DFT results

| Crystal | Case | Method | Remark | Result |
|---|---|---|---|---|
| film of Ag₂GeS₃(100) [Cmc2₁] on In₂Se₃(101̄0) [P6₁] | - | r2SCAN+rVV10 | - | work of separation 0.60 J/m^2; shortest film–substrate distance 2.58 Å; dipole-induced potential shift at the interface -0.31 eV |
| Ia-3 Gd2O3(110) on P31c Si3N4(10-10) | - | r2SCAN+rVV10 | - | work of separation 2.61 J/m^2; shortest film–substrate distance 1.61 Å; dipole-induced potential shift at the interface -2.59 eV |
| NiSi₂/Si(001) Schottky contact, with interfacial Al | - | DFT (r2SCAN) | - | specific interface energy γi 0.31 J/m^2 |
| Lu₂O₃ on GaAs | - | dielectric-dependent PBE0 | a learned potential made the glass; this method failed its lab check | computed forbidden gap width of the dielectric 5.494 eV |
| VSi2 on Si(111), with segregated Mo | - | DFT (r2SCAN) | - | specific interface energy γi 1.46 J/m^2 |
| interfacial Sc occupying Ga or In lattice sites in the In₀.₂₅Ga₀.₇₅N/GaN(0001) heterostructure | 0.95×10¹⁴ cm⁻² | DFT (r2SCAN) | a nearly equal site gives another shift | E_seg (relative to bulk GaN) -0.01 eV; E_seg (relative to bulk In₀.₂₅Ga₀.₇₅N) -0.03 eV; change in the band offsets of In₀.₂₅Ga₀.₇₅N relative to GaN 0.03 eV |
| B₀.₆Ba₀.₄O₁.₁₁N₀.₁₂ on Si | - | dielectric-dependent PBE0 | a learned potential made the glass; this method failed its lab check | computed forbidden gap width of the dielectric 6.513 eV |
| Pd₂B/β-Ga₂O₃(001) Schottky contact | - | DFT (r2SCAN) | - | specific interface energy γi 1.04 J/m^2 |